Calculated properties

With SOGGA, we obtain for As4O2SeS3 [Cm, no. 8] (remark: doubtful: it includes the strain energy of another functional's geometry) an enthalpy of mixing ΔH_mix from the C2/m end members As2OS2 and As2OSe2 of 3.367 meV atom⁻¹.